At the DFT (PBEsol) level, stannite CZSiS (I$\bar{4}$2m) shows an E$_{form}$ of -0.60 eV/atom.